* Ce8Pt2HfO20 (C2): r2SCAN+U E$_{f}$ -3.32 eV atom⁻¹
* perovskite calcium titanium trioxide (Pnma): HSE06 hybrid DFT E$_{f}$ -3.27 eV atom⁻¹; vs lab value: formation enthalpy -1658.5 kJ/mol (perovskite, 298 K)
* K$_{2}$Mg[B$_{6}$O$_{7}$(OH)$_{6}$]$_{2}$·4H$_{2}$O (P$\bar{1}$): r2SCAN meta-GGA E$_{f}$ -1.91 eV atom⁻¹
* Zr2Ta3C4Bi2 (P-3m1): DFT (PBEsol) E$_{f}$ -0.65 eV atom⁻¹
* GaSiAsSe (R3m): r2SCAN meta-GGA E$_{f}$ -0.39 eV atom⁻¹
* Y$_{2}$NiAl$_{8}$ (P4/mmm): r2SCAN meta-GGA E$_{f}$ -0.47 eV atom⁻¹
* GeSi$_{4}$H$_{2}$Br (C2/m): r2SCAN+rVV10 E$_{f}$ -0.09 eV atom⁻¹
* TcPt3 (R-3m): r2SCAN meta-GGA E$_{f}$ -0.11 eV atom⁻¹
* barium bismuth oxide (P$\bar{1}$): DFT (PBEsol) E$_{f}$ -1.84 eV atom⁻¹
* LaYN$_{2}$ (Pnma): r2SCAN meta-GGA E$_{f}$ -1.64 eV atom⁻¹
* Mo$_{6}$Cd$_{7}$C$_{4}$O$_{4}$ (P$\bar{3}$m1): r2SCAN meta-GGA E$_{f}$ -0.65 eV atom⁻¹
* Ni$_{43}$Au$_{14}$Al$_{2}$ (P$\bar{3}$): r2SCAN meta-GGA E$_{f}$ -0.01 eV atom⁻¹
* Sc$_{4}$NbC$_{4}$ (C2/m): r2SCAN meta-GGA E$_{f}$ -0.67 eV atom⁻¹
* NaTi2O4 (Fd-3m): r2SCAN meta-GGA E$_{f}$ -2.99 eV atom⁻¹
* HeLa$_{2}$Ru$_{4}$P$_{4}$ (Pm), non-spin-polarized: r2SCAN meta-GGA E$_{f}$ -0.95 eV atom⁻¹
* MoGaAl (I41md): HSE06 hybrid DFT E$_{f}$ -0.30 eV atom⁻¹
* KInSe$_{2}$ (I4/mcm): r2SCAN meta-GGA E$_{f}$ -1.11 eV atom⁻¹
* Pd$_{3}$Te (Cmcm): r2SCAN meta-GGA E$_{f}$ -0.19 eV atom⁻¹
* W5Mo2Ge2 (I4/mmm): r2SCAN meta-GGA E$_{f}$ -0.03 eV atom⁻¹
* CsZr$_{6}$O$_{6}$N$_{3}$ (P$\bar{3}$1m): r2SCAN meta-GGA E$_{f}$ -2.72 eV atom⁻¹
* ZnRe$_{2}$N$_{4}$ (Pbcm): r2SCAN meta-GGA E$_{f}$ -0.19 eV atom⁻¹
* Ni$_{3}$Ir$_{13}$ (Amm2): r2SCAN meta-GGA E$_{f}$ 0.07 eV atom⁻¹
* MgAl$_{2}$SnSb$_{4}$ (I$\bar{4}$): r2SCAN+rVV10 E$_{f}$ -0.20 eV atom⁻¹
* Y$_{4}$Ir$_{2}$CuAg (P4/mmm): r2SCAN meta-GGA E$_{f}$ -0.62 eV atom⁻¹
* LiGeO2F (C2/m): r2SCAN+rVV10 E$_{f}$ -2.34 eV atom⁻¹
* Ra$_{4}$TiO$_{6}$ (Cmcm): r2SCAN meta-GGA E$_{f}$ -2.91 eV atom⁻¹
* zinc tin diphosphide (P3m1): r2SCAN+rVV10 E$_{f}$ -0.02 eV atom⁻¹; vs lab value: ZnSnP2 (I-42d): formation enthalpy -86.6 kJ/mol
* MgNiPt$_{4}$Zn$_{4}$ (P2$_{1}$/m): r2SCAN meta-GGA E$_{f}$ -0.60 eV atom⁻¹
* Ba2PdH4 (Pnma): r2SCAN+rVV10 E$_{f}$ -0.60 eV atom⁻¹
* CaCuN (P4$_{2}$/mmc): r2SCAN meta-GGA E$_{f}$ -0.66 eV atom⁻¹
* TaO(AsO$_{4}$) (Pca2$_{1}$): r2SCAN meta-GGA E$_{f}$ -2.22 eV atom⁻¹
* Al$_{2}$SiSe (R32): HSE06 hybrid DFT E$_{f}$ -0.22 eV atom⁻¹